Computed values

crystal & space group & case & theory & result \\
\hline
alpha-Sr2VO4 & - & (001) surface plane, 18.9 Å film & rev-vdW-DF2 & DOS near EF (about ±0.2 eV) 0.362 states/eV per atom; near-EF spin polarization 83.75 % \\
LaY2Ni2Au2 & P-1 & - & MACE-MPA-0 (machine-learned potential) & formation energy per atom -0.65 eV atom⁻¹ \\
Hf2NiC & Cmcm & - & PET-OMat-S (machine-learned potential) & lowest optical phonon frequency at Γ (imaginary shown as negative) 69.04 cm⁻¹ \\
WV3Se8 & Cm & 2D sheet, 1 layer & DFT (LDA) & net magnetization 0.11 μB per atom \\
InGaAl2B2Sb6 & C2 & - & DFT-HSE06 & theoretical band-gap energy 0.40 eV \\
LaZrTe3 & C2/m & - & HSE12s & theoretical band-gap energy 0.00 eV \\
ZrIr2In & I4/mmm & (100) surface plane, 6.4 Å film & HSE12s+SOC & theoretical band-gap energy 0.00 eV \\
NbMo7 & R-3m & Mo_Nb[0] center, 32-atom cell & DFT-HSE06 & DOS near EF (about ±0.4 eV) 0.420 states/eV per atom \\